r²SCAN run on zinc iron sulfide (Zn₂Fe₆S₁₁) in C2 finished: atomic volume = 20.7 Å3/atom
r²SCAN run on lanthanum magnesium aluminum nitride (LaMg₃AlN₄) in I4₁/a, no spin finished: atomic volume = 12.9 Å3/atom
r2SCAN+rVV10 run on zinc aluminum arsenide (Zn₃AlAs₃) in P4/nmm finished: atomic volume = 20.6 Å3/atom
r²SCAN run on Ag₂OF in Pbam finished: atomic volume = 14.0 Å3/atom
r²SCAN run on Hf-Ti-Co-In compound Hf₂Ti₃Co₈In₃ in Pm3̄m finished: atomic volume = 14.4 Å3/atom
r²SCAN run on chromium chloride (CrCl) in I4/mmm finished: atomic volume = 20.0 Å3/atom
r²SCAN run on strontium scandium iridium oxide (SrSc₂IrO₆) in Pc finished: atomic volume = 12.0 Å3/atom
r2SCAN+rVV10 run on CuCoIn2Se5 in P1 finished: atomic volume = 23.2 Å3/atom